Calculated properties

Calculations on the reaction [Ga(H₂O)₆]³⁺ + C₆H₆NO₆³⁻ = [Ga(C₆H₆NO₆)(H₂O)₂] + 4 H₂O in water (ligand, in any protonation state: nitrilotriacetate) with PBE0-D3(BJ)/SMD//B3LYP-D4 with 12 explicit outer waters (remark: the same calculation in ωB97M-V/SMD missed its lab check; the method's mean absolute error on like measurements is 3.3 log units) yield a base-10 logarithm of the binding constant K at 25 °C of 28.5. Calculations on the reaction GeH2(g) + Cl* → GeH2Cl* (insertion in a surface bond) at a surface Si atom on Cl-terminated Si(111) (in-plane supercell area of 1.15 nm²) with r2SCAN+rVV10 yield a length of the newly formed Ge–Si bond in the product of 2.44 Å and a length of the newly formed Ge–Cl bond in the product of 2.16 Å. With r2SCAN ΔSCF on HSE06 geometries, we obtain for a Ga atom (bonded to 4 O at 1.78 to 1.92 Å; 2.6 Å from the defect's centre; 0.9 Å into the amorphous In3GaZn2O8 from the interface) at an O vacancy with added H (charge +3; 0.9 Å into the amorphous In3GaZn2O8 from the interface) in a stack of amorphous Al2O3 on amorphous In3GaZn2O8 (remark: atoms' shifts narrowly missed their lab check; one small model of the interface; includes a wider rearrangement of the stack; atoms move off their sites; the passivant doesn't stay bonded at the defect) a XPS binding-energy shift of Ga 2p from the same atom's defect-free value of 0.98 eV. Calculations on thermal Ru ALD on Ru(0001) using sequential pulses of (ethylbenzene)(1,3-butadiene)Ru(0), HI and H₂ (doses: 10 Pa for 2 s then 100 Pa for 10 s then 100 Pa for 10 s, with 5 s purges, PhEt: ethylbenzene) with a mean-field microkinetic model on r2SCAN+rVV10//rev-vdW-DF2 (worse than guessing on published processes) (remark: this model missed its lab check; the precursor already loosens a ligand as it lands; the model has no sink for the precursor's carbon, so any that stays limits growth; no sign that the precursor is stable) yield an upper temperature limit of the ALD window (scanned from 50 to 400 °C) of 400 °C. Calculations on a short-circuited Fe(001)/PbTiO₃(001)/Fe(001) capacitor with a tetragonal P4mm film (abrupt interfaces, bcc Fe metal strained to match a single-domain, TiO₂-terminated film of 17 cation planes) with LDA on r2SCAN+rVV10 geometries (remark: not checked against measurements; carriers spilled into the film in r2SCAN+rVV10, so barriers and fields reflect a pinned band edge, not the interface) yield an out-of-plane internal field E_int in the film (positive if parallel to the polarization) of -1.5 MV/cm. With r2SCAN+rVV10//rev-vdW-DF2, we obtain for the reaction Ni(iPr-amd)2* → Ni(iPr-amd)* + iPr-amd* on Al/Ni-terminated NiAl(110) precovered with 21.9 Ni per nm² (1.64 nm² cell, iPr-amd: N,N'-diisopropylacetamidinate) (remark: the same calculation in rev-vdW-DF2 missed its lab check on clean surfaces' barriers; may include the slab's own magnetism; the barrier may be far too high, as the path may not begin at the reactant's lowest pose; the surface itself rearranges; the program warned about an electronic state) a barrier height from the adsorbed reactant to the transition state of 0.45 eV. With r2SCAN+rVV10, we obtain for wurtzite ZnO with 8.33% Na and 8.33% Y on the cation sublattice (zero stress, one Zn₄₀Na₄Y₄O₄₈ SQS supercell, best unconstrained minimum-energy path found for switching 48 f.u.) (remark: not checked against measurements) a barrier height for polarization switching of 42.7 meV per formula unit. With LAK on r2SCAN geometries, we obtain for an O atom (bonded to 1 In and 2 Ga; 2.63 Å from the defect) at interstitial H (charge -1; as a hydroxyl; nearest metals Ga at 2.5 Å, Ga at 2.6 Å, In at 2.8 Å, In at 3.0 Å and In at 3.1 Å) in amorphous indium gallium oxide with an atomic In:Ga ratio of 1:2 (remark: such values missed their lab check; a learned potential made the glass; metals trap two of the electrons, and in HSE06 such forms are almost never as stable as charge +1; includes a lasting rearrangement of the glass) a ¹⁷O quadrupole coupling constant (C_Q) of 5.16 MHz. With r2SCAN+rVV10, we obtain for a short-circuited Pt(001)/BaTiO₃(001)/Pt(001) capacitor with a tetragonal P4mm film (25 cation planes, BaO termination, platinum (fcc) strained to fit the film, abrupt single-domain model, counting from the interface P is directed away from) (remark: not checked against measurements) an out-of-plane polar cation–anion displacement in cation layer 19 of 0.14 Å, an out-of-plane polar cation–anion displacement in cation layer 20 of 0.15 Å, an out-of-plane polar cation–anion displacement in cation layer 21 of 0.14 Å, an out-of-plane polar cation–anion displacement in cation layer 22 of 0.15 Å, an out-of-plane polar cation–anion displacement in cation layer 23 of 0.15 Å and an out-of-plane polar cation–anion displacement in cation layer 24 of 0.14 Å. Calculations on randomly located oxygen interstitial defects (O_i) in Mo₃Si (trimolybdenum silicide) (space group Pm3̄n) (defect-to-lattice-site ratio 3.1:100) with PBEsol (remark: the interstitials may not be on their most stable site) yield an electronic density of states at the Fermi energy, N(E_F) of 0.48 states/(eV atom). Calculations on a C atom (bonded to 3 H and N; one of 6 alike) of intact adsorbed SiH(NMe2)3 on bare monoclinic ZrO2(-111) (coverage 0.75 per nm²) with HSE06 ΔSCF on r2SCAN+rVV10 geometries (remark: not checked against measurements) yield a C 1s core-level shift relative to C bonded to 3 H and N in gas-phase SiH(NMe2)3 of -0.55 eV. With PBEsol, we obtain for wurtzite AlN with 8.33% Ca and 8.33% Hf on the cation sublattice ((0001) film, in-plane biaxial strain -3%, a single quasi-random Al₄₀Ca₄Hf₄N₄₈ configuration, best (lowest) unconstrained path found for reversing P in 48 f.u.) (remark: not checked against measurements) a barrier height for polarization switching of 86.1 meV per formula unit. With DD-PBE0 on HSE06 geometries, we obtain for Fe on Ga's site next to Mg on Ga's site in beta-Ga2O3 (space group C2/m) (charge -1, spin 5/2, on the Ga site with 6 O at a mean 2.00 Å and the Ga site with 6 O at a mean 2.00 Å, about C1 symmetry, nucleus: O with 1 Ga at 1.81 Å, 1 Fe at 1.89 Å and 1 Mg at 2.04 Å, 1.89 Å from the atom with the most spin) a ¹⁷O A_iso of -14.5 MHz, a ¹⁷O anisotropic HFCC A_aniso (A∥ = A_iso + 2A_aniso) of -2.32 MHz, an e²qQ/h for ¹⁷O of -4.00 MHz and a Voronoi spin population of the atom of 0.181 electrons. With transition-state theory with Eckart tunneling on PW6B95-D3(BJ)//ωB97X-D3(BJ), we obtain for the gas-phase formation of TaH₂Br₃ and HBr from TaHBr₄ and H₂ by protonolysis (remark: the same calculation in ωB97M-V missed its lab check on rates) a log10 rate constant (cm3 molecule-1 s-1, 100 °C, high-P limit) of -30.4, a log10 rate constant (cm3 molecule-1 s-1, 200 °C, high-P limit) of -26.4, a log10 rate constant (cm3 molecule-1 s-1, 300 °C, high-P limit) of -23.8 and a log10 rate constant (cm3 molecule-1 s-1, 400 °C, high-P limit) of -21.9. With HISS + one-dimensional multiphonon theory with HSE06 coupling, we obtain for an Al–H defect pair (Al_Si–Hᵢ) in β-trisilicon tetranitride (total spin moment of 0 μB in the 0 charge state and 1 μB in the -1 charge state, with a metastable structure in the -1 charge state) (remark: one charge is never the lowest (negative U); from an extrapolated curve; such values missed their lab check badly, and real capture can be far faster) an electron-capture cross section of the 0 charge state at 300 K, direct multiphonon process of 1.7e-18 cm². Calculations on Pd diffusion along the coincidence interface of Cu(111) with N-terminated WC-type TaN(0001) (matched at 4:3 surface cells, rotated by 30°, TaN strained by -0.6% and -0.6%) with RPBE (remark: the same calculation in r2SCAN missed its lab check; an idealized interface) yield a sum of migration energy along [1̄01] and any defect formation energy of 1.06 eV, a sum of migration energy along [12̄1] and any defect formation energy of 1.06 eV, an activation energy in the easiest direction minus the bulk value of -0.76 eV and a lowest grain-boundary diffusion activation energy relative to bulk, including the segregation energy of -0.80 eV. Calculations on an In–Ti defect pair (In_Hf–Ti_Hf) in monoclinic hafnium(IV) oxide (space group P2₁/c) (most favourable atomic arrangement for each defect charge) with DD-r2SCAN (remark: the pair may not be bound; not checked against measurements) yield a relaxation volume for q = -3, E_F at the VBM of 10.8 Å^3 and a charge-state -3 relaxation volume, Fermi level pinned to the conduction band edge of 7.1 Å^3. Calculations on an O atom (bonded to 1 In, 1 Ga and 1 Zn; 3.40 Å from the defect) at an O vacancy (charge 0; the missing O was bonded to 1 In and 2 Ga; nearest metals Ga at 1.4 Å, Ga at 1.5 Å, In at 3.3 Å, In at 3.4 Å and Ga at 3.5 Å) in amorphous In-Ga-Zn oxide (In:Ga:Zn = 1:2:1) with LAK on r2SCAN geometries (remark: such values missed their lab check; a learned potential made the glass; includes a lasting rearrangement of the glass) yield a ¹⁷O quadrupole coupling constant (C_Q) of 3.33 MHz. Calculations on an O dangling bond (backed by one Al) near the interface of amorphous Al₂O₃ on monolayer MoS₂ (0.9 Å into the amorphous Al2O3 from interface 2, total charge 0, reaction: O-H + H′2 → O-H′ + HH′) with RPBE + transition-state theory with a kT/h prefactor (remark: one path at one site in one model; not checked against measurements) yield a log10 of the zero-point-energy-corrected forward reaction frequency in Hz (s⁻¹) at 125 °C of -10.4, a log10 of the zero-point-energy-corrected forward reaction frequency in Hz (s⁻¹) at 400 °C of -0.7, a log10 k_r (s⁻¹, ZPE-corrected, T = 125 °C) of -10.4 and a log10 k_r (s⁻¹, ZPE-corrected, T = 400 °C) of -0.6. With r2SCAN, we obtain for an O atom (bonded to 4 In; 2.80 Å from the defect) at an O vacancy (charge 0; the missing O was bonded to 3 In; nearest metals In at 1.7 Å, In at 2.1 Å, In at 3.4 Å, In at 3.6 Å and In at 3.8 Å) in amorphous In-Zn oxide (In:Zn = 2:1) (remark: not checked against measurements; a learned potential made the glass; it may ionize in a larger cell; with the core hole its sign may differ) an O 1s binding energy shift in the initial-state approximation, relative to the O mean in the pristine film of 0.22 eV and a defect-induced initial-state shift in the O 1s binding energy of the same atom of 0.07 eV. With HSE06, we obtain for Pd incorporated on the Si sublattice in zinc blende GeSi (an ordered alloy, charge -1, spin 1/2, about C1 symmetry, nucleus: Ge with 4 Si at 2.40 to 2.41 Å, 6.13 Å from the atom with the most spin) (remark: not the lowest state that a search found; the ground state is unsure; sensitive to the k-mesh; rough, as it's sensitive to the k-mesh; the isotropic part lacks core polarization) an isotropic component of the germanium-73 hyperfine tensor of -12.9 MHz and a ⁷³Ge axial hyperfine parameter b (defined by A∥ = a + 2b) of -1.67 MHz. Calculations on the reaction Al(hfac)2* + F* → Al vacancy + AlF(hfac)2(g) at a top Al atom (originally bonded to 6 F) on sixfold-coordinated site on the α-AlF₃ (011̄2) surface (surface area of 1.92 nm² per cell) with HSE06-D3(BJ)//r2SCAN+rVV10 (remark: not checked against measurements; a state may be metastable) yield a desorption energy of the volatile etch product of 4.74 eV. With r2SCAN, we obtain for a Ga atom (bonded to 4 O; 3.97 Å from the defect) at interstitial H (charge +1; as a hydroxyl; nearest metals Ga at 2.3 Å, In at 2.6 Å, In at 2.8 Å, Ga at 3.1 Å and In at 3.2 Å) in amorphous 2:1:1 indium-gallium-zinc oxide (remark: such values missed their lab check; a learned potential made the glass; includes a lasting rearrangement of the glass) a ⁷¹Ga quadrupolar coupling constant C_Q of 21.6 MHz and a η_Q of 0.71. With r2SCAN, we obtain for interstitial H near the Al₂O₃/In-terminated InAs(001) interface (0.9 Å into the amorphous Al2O3 from interface 2, the lower cation-terminated (001) face of InAs against Al2O3, bonded to 1 O at charge +1, bonded to 1 Al at charge -1) (remark: one site in one model; one charge is only metastable; includes a wider rearrangement of the stack; not converged with the cell's size; its depth differs with its charge; the same calculation in HSE06 missed its lab check) a (+1/-1) charge transition level above the VBM of InAs of 1.24 eV.